DFT results

[DFT-PBEsol] W5Ti3 in R32: density = 13.91 g/cm³, mean distance to the nearest neighbour = 2.578 Å, lattice constant a = 7.054 Å, lattice constant c = 8.831 Å, mean distance from the Ti site to its 14 nearest neighbours = 2.921 Å
[DFT-PBEsol] Al2CuIr in P4/mmm, tetragonal: density = 9.800 g/cm³, mean distance to the nearest neighbour = 2.565 Å, lattice constant a = 2.963 Å, lattice constant c = 5.978 Å, mean distance from the Ir site to its 8 nearest neighbours = 2.590 Å
[DFT-PBEsol] HfGeN2 in R3m, rhombohedral: density = 8.889 g/cm³, mean distance to the nearest neighbour = 2.001 Å, lattice constant a = 3.505 Å, lattice constant c = 14.70 Å, mean distance from the Ge site to its 4 nearest neighbours = 2.009 Å
[DFT-PBEsol] O3-sodium cobalt oxide: density = 5.088 g/cm³, mean distance to the nearest neighbour = 2.024 Å, lattice constant a = 2.889 Å, lattice constant c = 15.43 Å, mean distance from the Co site to its 6 nearest neighbours = 1.925 Å; vs measured: a = 2.88, c = 15.58 Å (rhombohedral, ABCABC oxygen packing, powder)
[DFT-PBEsol] zinc-blende Sn0.5Ge0.5: density = 5.562 g/cm³, mean distance to the nearest neighbour = 2.647 Å, mean distance from Ge to its 4 nearest neighbours = 2.647 Å, mean distance from Sn to its 4 nearest neighbours = 2.647 Å
[DFT-PBEsol] Al5Cu in P2/m, monoclinic: density = 3.604 g/cm³, mean distance to the nearest neighbour = 2.702 Å, lattice constant a = 4.840 Å, lattice constant b = 2.765 Å, lattice constant c = 6.840 Å, β of the conventional cell = 92.41 °
[DFT-PBEsol] rock-salt cesium fluoride: density = 4.772 g/cm³, mean distance to the nearest neighbour = 2.979 Å, lattice constant a = 5.957 Å, mean distance from the F site to its 6 nearest neighbours = 2.979 Å; vs measured: density = 4.64 g/cm³ (single crystal), a = 6.01 Å (rock-salt, 298 K)
[DFT-PBEsol] W3Rb in Fm-3m, cubic: density = 14.88 g/cm³, mean distance to the nearest neighbour = 2.847 Å, lattice constant a = 6.576 Å, mean distance from Rb to its 8 nearest neighbours = 2.847 Å, mean distance from W to its 8 nearest neighbours = 2.847 Å
[DFT-PBEsol] WRuSi in F-43m: density = 10.80 g/cm³, mean distance to the nearest neighbour = 2.500 Å, lattice constant a = 5.774 Å, mean distance from the W site to its 4 nearest neighbours = 2.500 Å
[DFT-r2SCAN] WSiC2 in P6_3mc, hexagonal: density = 8.417 g/cm³, mean distance to the nearest neighbour = 1.931 Å, lattice constant a = 3.097 Å, lattice constant c = 11.21 Å, mean distance from the W site to its 4 nearest neighbours = 2.053 Å
[DFT-PBEsol] hexagonal tungsten carbide: density = 15.81 g/cm³, mean distance to the nearest neighbour = 2.191 Å, lattice constant a = 2.898 Å, lattice constant c = 2.828 Å, mean distance from the W site to its 6 nearest neighbours = 2.191 Å; vs measured: density = 15.77 g/cm³ (hexagonal, theoretical), a = 2.9, c = 2.8 Å (hexagonal)
[DFT-PBEsol] B3 beryllium selenide, -2.25% biaxial strain in the (001) plane: density = 4.466 g/cm³, mean distance to the nearest neighbour = 2.199 Å, shortest distance from Se to its first shell of neighbours = 2.199 Å, longest distance from Se to its first shell of neighbours = 2.199 Å, strain normal to the (001) plane = 1.816 %; vs measured: unstrained BeSe (sphalerite, F-43m): density = 4.315 g/cm³